Simulation summary

Compound & Space group & System & Method & Magnetic moment [μB per atom] \\
\hline
Cu4O3 & I41/amd & - & DFT-PBE & 0.14 \\
ZnNi3O4 & #166 & +2% biaxial strain in the (0001) plane, other dimensions held & PBEsol+U & 0.00 \\
CsCl-type GdAg & - & - & PBEsol+U & 3.78 \\
CoNi2Cu & P-6m2 & - & DFT-PBE & 0.68 \\
Mn3Cu3Sn2 & P-6m2 & - & DFT-r2SCAN & 1.38 \\
MnTe & R-3m & - & WC+U & 0.00 \\
Li2MnMo3O8 & #186 & - & DFT-r2SCAN & 0.36 \\
Ba4MnNbO8 & #65 & - & PBE+U & 0.00 \\
CaNi5 & #191 & - & DFT-PBE & 0.37 \\
Sr4CoPd4P5 & #63 & - & DFT-PBE & 0.04 \\
MoZrTaS6 & - & 2D form, on the lattice of MoZrTaSe6 & DFT-PBE & 0.28 \\
SmAlGe & I41md & - & DFT (LDA) & 1.92 \\